{"formula": "Mg5ZnO6", "sg": "Cmmm", "case": "at 7.5 GPa", "xc": "DFT (PBEsol)", "longest Zn–X distance (X = first-shell neighbor) [Å]": 2.114, "volume strain εV [%]": -4.071}
{"formula": "monoclinic ordered Mg0.25Cd0.25Zn0.5Se", "sg": "Pm", "case": "+1.6% equibiaxial strain in (001)", "xc": "DFT (PBE)", "longest Zn–X distance (X = first-shell neighbor) [Å]": 2.558, "strain along the (001) plane normal [%]": -1.431}
{"formula": "orthorhombic ZnSiN2", "sg": "Pna21", "case": "+0.75% uniaxial strain along [100]", "xc": "DFT (PBEsol)", "longest Zn–X distance (X = first-shell neighbor) [Å]": 2.049, "average strain perpendicular to the loading direction [%]": -0.181}
{"formula": "orthorhombic AuZn2Ga2", "sg": "Ccc2", "case": "-1.5% equibiaxial strain in (010)", "xc": "DFT (PBE)", "longest Zn–X distance (X = first-shell neighbor) [Å]": 3.069}